Computed values

At the DFT-r2SCAN level, tetragonal Mg3Pd12Al (space group P4/mmm) shows a number of electrons in occupied 4d states per Pd atom of 9.4, a mean energy of the filled palladium 4d states measured from the Fermi level of -2.63 eV, a number of electrons in occupied 3p states per Al atom of 1.9 and a mean energy of the filled aluminum 3p states measured from the Fermi level of -3.92 eV.
At the DFT-r2SCAN level, tetragonal Sr2HfPt4Ga3 (space group P-4m2) shows a 400–700 nm absorption cross section per volume of a sphere in water in the small-particle limit of 22 μm²/μm³ and a 700–1350 nm absorption cross section per volume of a sphere in water in the small-particle limit of 5.8 μm²/μm³.
According to DFT-r2SCAN, tetragonal NdCo2Ge2 (space group I4/mmm) has a mean atoms-in-molecules (AIM) basin volume for Nd of 19.0 Å3, a mean atoms-in-molecules (AIM) basin volume for Co of 13.8 Å3 and a mean atoms-in-molecules (AIM) basin volume for Ge of 18.3 Å3.
According to DFT-r2SCAN, bcc barium has a shear modulus μ of 5.9 GPa, an E of 14.4 GPa, a transverse contraction ratio of 0.22, a density of 3.51 g cm⁻³, a K of 8.5 GPa and an elastic anisotropy (universal index) of 1.4. Experiment gives it a shear modulus of 4.84 GPa, a Young's modulus of 12.8 GPa (bcc, 300 K, annealed), a Poisson's ratio of 0.28 (bcc, polycrystal, derived from measured elastic moduli), a density of 3.62 g/cm³ (cubic) and a bulk modulus of 10.3 GPa (300 K).
According to r2SCAN+rVV10, CsKCl2 (space group R-3m) has a shortest K–Cl distance of 3.16 angstrom and a shortest Cs–Cl distance of 3.42 angstrom.
According to DFT-r2SCAN, alpha-lithium antimonide has an E_form of -0.7 eV per atom.
According to DFT-r2SCAN, the 121Sb Mössbauer effect in triclinic Au5Ga2Sb2 (space group P-1) has an isomer shift (IS) at the Sb site relative to InSb of -2.43 mm/s, a Mössbauer quadrupole coupling of antimony of 3.55 mm/s, an electric field gradient V_zz at Sb of -8.10 ×10²¹ V/m² and an EFG asymmetry parameter η at the Sb site of 0.57.
According to r2SCAN+rVV10, trigonal KHgRuBr6 (space group P312) has an electron effective mass of 3.20 m_e.
According to r2SCAN+U, BiCoF6 (space group P-1) has a mean atoms-in-molecules (AIM) basin volume for Bi of 17.4 Å3, a mean atoms-in-molecules (AIM) basin volume for Co of 7.2 Å3 and a mean atoms-in-molecules (AIM) basin volume for F of 15.4 Å3.
At the DFT-r2SCAN level, β-cadmium uranate shows a number of electrons in occupied 2p states per O atom of 4.7 and a DOS-weighted average of E − E_VBM over occupied O 2p states of -2.11 eV.
At the DFT-r2SCAN level, ScMg2In (space group Amm2) shows an average partial charge on indium by Bader partitioning of -2.33 e.
According to r2SCAN shifted to the HSE06 gap, monoclinic K2CrF8 (space group C2/m) has a n(0) of 1.58, an electronic contribution to the dielectric constant of 2.48, a refractive index at a wavelength of 589 nm of 1.63, a zero-frequency electronic birefringence Δn(0) of 0.137, an optical anisotropy Δn (589 nm) of 0.174 and an optical absorption edge at 1 μm⁻¹ (direct transitions only) of 2.39 eV.